Simulation summary

Crystal & Space group & System & Functional & Volume [Å³/atom] \\
\hline
AcSCl & F-43m & -0.5% biaxial strain in the (111) plane & DFT-PBEsol & 28 \\
Y10PN & P2/m & +3% biaxial strain in the (001) plane & DFT-r2SCAN & 31 \\
CsZnInBr$_6$ & P312 & - & PET-OMAD-S (machine-learned potential) & 36 \\
MgVI4 & R-3m & +2.4% uniaxial strain along [11-20] & HSE06+D3(BJ) & 32 \\
CoIr$_3$Sb$_4$Te$_4$ & R3 & - & PET-OMat-S (machine-learned potential) & 22 \\
MgSnS$_2$ & P3m1 & - & SevenNet-l3i5 (machine-learned potential) & 25 \\
WMoC$_2$ & Pmm2 & - & DFT-r2SCAN & 10 \\
In$_2$Al$_2$NP$_3$ & Pmm2 & +3% uniaxial strain along [010] & rVV10 & 21 \\
CsKS & R-3m & - & MACE-MPA-0 (machine-learned potential) & 41 \\
YAgAl & P-6m2 & - & PET-OMAD-S (machine-learned potential) & 21 \\
Zn2PN3 & Cmc21 & +1% biaxial strain in the (010) plane & DFT-PBEsol & 11 \\
Sc$_3$RuAg$_2$ & P4/mmm & +1% uniaxial strain along [001] & DFT-r2SCAN & 19 \\
HfTiVN$_3$ & P3m1 & +1.6% biaxial strain in the (0001) plane & PET-OMat-S (machine-learned potential) & 10 \\
GaScIn$_2$N$_4$ & Cmmm & - & DFT-PBEsol & 11 \\
Nb$_4$B$_2$SnSe & P-6m2 & - & MACE-MPA-0 (machine-learned potential) & 16 \\
GaAl$_5$N$_5$P & P3m1 & +2% biaxial strain in the (0001) plane & DFT-PBEsol & 12 \\